DFT results

## unsupported 8-cation-layer Hf0.5Zr0.5O2 (100) slab cleaved from the tetragonal P42/nmc phase, indexing cell: 3.6 × 3.6 × 5.2 Å, cation order: alternating Hf/Zr planes, NH3 coverage: 3 per 37 Å² cell on each face
r²SCAN+rVV10 results
remark: not checked against measurements
effective CN in cation plane 1, numbered from the surface inward and averaged over both faces: 6.3
effective CN in cation plane 2, numbered from the surface inward and averaged over both faces: 7.0
effective CN in cation plane 3, numbered from the surface inward and averaged over both faces: 6.7
effective CN in cation plane 4, numbered from the surface inward and averaged over both faces: 6.7

## a free-standing (100) film of 6 cation layers cut from cubic (fluorite, Fm-3m) CeO2, with 1 × (3 O replaced by 2 N) on each face per 29 Å² cell
r²SCAN+rVV10 results
remark: not checked against measurements
effective CN in cation plane 1, numbered from the surface inward and averaged over both faces: 4.8
effective CN in cation plane 2, numbered from the surface inward and averaged over both faces: 7.8
effective CN in cation plane 3, numbered from the surface inward and averaged over both faces: 8.0

## a free-standing (11-20) film of 8 cation layers cut from hexagonal (P-3m1) La2O3, indexed on a 3.9 × 3.9 × 6.1 Å cell, with 2 H2O taken up on each face per 41 Å² cell
r²SCAN+rVV10 results
remark: not checked against measurements
effective CN in cation plane 1, numbered from the surface inward and averaged over both faces: 6.1
effective CN in cation plane 2, numbered from the surface inward and averaged over both faces: 6.4
effective CN in cation plane 3, numbered from the surface inward and averaged over both faces: 5.8
effective CN in cation plane 4, numbered from the surface inward and averaged over both faces: 5.9